{"compound": "radium lead fluoride RaPbF6", "space_group": "P2_1/c, No. 14", "method": "DD-r²SCANH with spin-orbit coupling", "DD-r²SCANH E_g(min. direct) − E_g(fundamental) [eV]": 0.00}
{"compound": "barium oxide Ba8O7", "space_group": "Fm-3m, No. 225", "method": "DFT-LDA", "formation energy per atom [eV/atom]": -2.61}